DFT results

1. SrBe2N2 (I4/mcm): LAK computed minimum direct band gap 2.620 eV
2. WMoCV (P3m1): MACE-MPA-0 (machine-learned potential) ΔH_f 0.15 eV per atom
3. zinc blende ZnSe (F-43m), -1% (111) biaxial strain: AM05 strain-induced change in total energy 2.056 meV/atom, average in-plane normal stress (+ tensile, − compressive) -1.334 GPa
4. HfSiC2 (P-4m2), -1% (001) biaxial strain: rSCAN V/N 12.9 Å3/atom